Computed values

We ran r2SCAN on intermetallic FeNi4Pt3 (Immm) and found that its volume per atom is 12.7 Å3/atom.
We ran r2SCAN on intermetallic ScRhIrZn (Pmmm) and found that its volume per atom is 14.8 Å3/atom.